First-principles data

At the r2SCAN+rVV10 level, the ligand transfer F* + Hacac → acac* + HF, which hands acac to a top Y atom (originally bonded to 3 O and 3 F) on fluorinated bixbyite Y2O3(111), with 3.1 F per nm² (1.94 nm² cell) (remark: the ligand ends on another atom) shows a d(O-Y) in the product for the intended bond of 4.08 Å.